First-principles data

Formula, Symmetry, System, Method, Remark, Result
pseudomorphic zinc on a bare MgO (100) surface, -, 2 monolayers, r2SCAN+rVV10, -, "electron work function 4.37 eV; d_min(first layer–O_sub) 2.35 Å; first-layer Bader charge per atom -0.03 e; absolute value of the Hirshfeld-projected spin moment per atom, top layer 0.00 μ_B"
otherwise bare Y2O3(111) slab in the bixbyite structure carrying 6.2 adsorbed HF per nm², -, 1.94 nm² cell, r2SCAN+rVV10, "a rebuilt layer, which a real surface needn't reach; from a provisional projection", "mean F-Y ICOHP for added fluorine bonded to 3 Y -2.36 eV; ⟨ICOBI⟩(F–Y), added F, CN_Y = 3 0.25"
alpha-quartz SiO2, P3221, "Sn on Si's site, net spin 0 μB at charge 0 and 1 μB at charge -1", HISS + one-dimensional multiphonon theory with HSE06 coupling, "the same atoms are lower as another defect; one vibration describes it poorly; near or past the s-wave limit, so it only shows fast capture; such values missed their lab check badly, and real capture can be far faster", "direct multiphonon electron capture cross-section at 300 K, charge state 0 5.4e-13 cm²"
"GaN (10-10) surface, NH2:Ga = 1:1 and H:N = 1:1 in the top layer, NH2 on Ga and H on N", -, "reaction N-H* + N-GaMe2* → (N)2GaMe* + CH4 (later ligand exchange; following N-H* + GaMe3 → N-GaMe2* + CH4; the grafted Ga is bonded to one N and one NH2 of the surface), 0.99 nm² cell", r2SCAN+rVV10, this method missed its lab check on barriers; a lower path may exist, "forward reaction barrier, Ea,fwd 1.76 eV"